First-principles data

Q: What does r2SCAN+rVV10 and r2SCAN give for Ag2GeSTe2 (Cmc2_1) (remark: signs depend on the cell's orientation)?
A: The piezoelectric strain coefficient (d15) is -9.7 pC/N, the piezoelectric strain coefficient (d24) is 4.9 pC/N, the piezoelectric strain coefficient (d31) is 6.0 pC/N, the piezoelectric strain coefficient (d32) is -4.3 pC/N and the piezoelectric strain coefficient (d33) is -6.0 pC/N.

Q: What does r2SCAN and HSE06 give for MgMnS2 (R3m) (remark: signs depend on the cell's orientation)?
A: The piezoelectric strain coefficient (d15) is 5.5 pC/N, the piezoelectric strain coefficient (d22) is 3.2 pC/N, the piezoelectric strain coefficient (d31) is 2.3 pC/N and the piezoelectric strain coefficient (d33) is -4.7 pC/N.